Simulation summary

Al4AsN2Sb (Pmm2, #25) by DFT (PBEsol) → density 4.199 g/cm³, mean distance to the nearest neighbour 2.084 Å, lattice constant a 3.245 Å, lattice constant b 7.454 Å, lattice constant c 5.439 Å, mean distance from the Al site to its 2 nearest neighbours 1.958 Å